compound; symmetry; system; method; remark; E_f [eV]
Au5Ag4Zn4; P-1, triclinic; neutral Au_i, 26-atom cell, from the pure elements; SOGGA11; doubtful: it includes the strain energy of another functional's geometry; 1.78
LaIrRhSb2; P4/nmm, tetragonal; neutral Va_Sb (4-fold site), 30-atom cell, from the pure elements; r²SCAN; -; 2.31
YPdSn; P31m, trigonal; neutral Va_Sn, 27-atom cell, from the pure elements; MACE-MPA-0 (machine-learned potential); -; 2.25
HfAuAg; P4/nmm, tetragonal; neutral Va_Hf, 24-atom cell, from the pure elements; vdW-DF-cx; doubtful: it includes the strain energy of another functional's geometry; 3.54
Zr2WSi2; P4/mbm, tetragonal; neutral Va_Si, 30-atom cell, from the pure elements; r²SCAN; -; 3.62
Cs2HfBrI5; I4mm, tetragonal; neutral Hf_i, 36-atom cell, from the pure elements; AM05; doubtful: it includes the strain energy of another functional's geometry; 3.85
Zn6SeTe5; Cm; neutral Zn vacancy (site 3 of 6), 36-atom cell, from the pure elements; r2SCAN+SOC; doubtful: it includes the strain energy of another functional's geometry; 2.40
Nb2VAu2; I4/mmm, tetragonal; neutral Nb_Au, 25-atom cell, from the pure elements; r²SCAN; -; 1.08
ScAgGa; P-6m2, hexagonal; neutral H_i, 36-atom cell, from the pure elements; HSE; doubtful: it includes the strain energy of another functional's geometry; 0.14
Ca3STe2; P-3m1, trigonal; neutral O_i, 24-atom cell, from the pure elements; MACE-MPA-0+D3(BJ) (machine-learned potential); doubtful; -1.59
Ba2Ag3InAl4; P-4m2, tetragonal; neutral Va_Ba, 30-atom cell, from the pure elements; GGA-PBEsol; -; 3.29
NbPd6Zn; P4/mmm; neutral Pd vacancy (next to 2 Nb, 8 Pd and 2 Zn), 32-atom cell, from the pure elements; PET-OMat-S (machine-learned potential); -; 1.83